{"compound": "2H-MoSe2 (P63/mmc) substitutionally doped with titanium to 6.7×10²⁰ cm⁻³ (4.17% of the molybdenum sites)", "system": "bulk layered material, ordered neutral dopants, lattice constants fixed at pristine r2SCAN+rVV10 values, SOC neglected", "method": "TASK on r²SCAN+rVV10 geometries", "remark": "not checked against measurements; its carriers are neither clearly free nor bound", "computed eigenvalue gap between occupied and empty bands of the doped system on the k-mesh used [eV]": 0.034}